Calculated properties

Formula	Symmetry	System	Method	Result
NiCu2Zn	P4/mmm, No. 123	-	r2SCAN	in-plane ρ0 × λ (⊥ c) 9.510 10⁻¹⁶ Ω m²; ρλ product along [001] 18.77 10⁻¹⁶ Ω m²
Ca2Au2PSb	P3m1, No. 156	-	PBEsol	second-order elastic constant C33 54.92 GPa; second-order elastic constant C44 29.37 GPa; isotropic Poisson ratio (VRH) 0.283; aggregate compressional wave velocity VP 3.603 km s⁻¹; polycrystalline shear wave velocity 1.981 km s⁻¹; Debye characteristic temperature from elastic data 233.4 K
SrAlGaB2O7	R3, No. 146	(0001)-plane biaxial strain: +3%	PBEsol	mean atomic volume 14.7 A^3/atom
Li2SnGeSe3S	Cm	-0.8% biaxial strain in the (100) plane	BEEF-vdW	E_strain 0.758 meV/atom; average in-plane normal stress (+ tensile, − compressive) -0.576 GPa
Li2GeSSe2	Cmc2_1, No. 36	-	HSE06	calculated band-gap energy 2.81 eV
Sn6SiC	P3m1, No. 156	(0001)-plane biaxial strain: +0.75%	GFN1-xTB (tight binding)	E_strain 0.693 meV/atom; average in-plane normal stress (+ tensile, − compressive) 0.462 GPa
InGa2BP4	R3m	-	GW (G₀W₀@HSE06)	calculated minimum direct band gap 1.090 eV
SnSi2Ge	Imm2, No. 44	-	PET-OMat-S (machine-learned potential)	highest Γ-point phonon frequency of the simulation cell 426.4 cm⁻¹; mixing energy relative to SnSi3 and SnGe3 in the Imm2 structure 17.70 meV/atom